DFT results

Mn3Pd2Zn in C2/m; r2SCAN meta-GGA; ρ: 8.24 g/cm³; energy relative to the most stable decomposition products: 50 meV per atom; crystal binding energy relative to isolated atoms: 3.58 eV/atom; density of states at the Fermi energy: 0.40 per eV per atom
FeGaRh2O6 in P-6m2; r²SCAN+U; theoretical smallest direct band-gap energy E_g,dir: 0.84 eV
VRu2Sb in #225; r2SCAN meta-GGA; E_f: -0.2 eV/atom
CaC2-type BaO2; r2SCAN meta-GGA; B_0: 77 GPa; vs experimental value: bulk modulus 105 GPa
TiCr2AlN4 in #123; r2SCAN meta-GGA; max. atomic moment: 2.22 Bohr magnetons; magnetization: 0.00 T; abs(P(E_F)): 0.00 %; energy of the lowest non-ferromagnetic order relative to the ferromagnetic state: -20 meV per magnetic atom
Ca2TiTcO6 in P21/c; HSE06 hybrid DFT; theoretical smallest direct band-gap energy E_g,dir: 2.41 eV
TiTl4O4 in #11; r2SCAN meta-GGA; ρ: 7.93 g/cm³; energy relative to the most stable decomposition products: 11 meV per atom; crystal binding energy relative to isolated atoms: 4.30 eV/atom
OsRhYS5 in #3, no spin; r²SCAN+rVV10; ρ: 6.27 g/cm³; crystal binding energy relative to isolated atoms: 5.26 eV/atom; density of states at the Fermi energy: 0.069 per eV per atom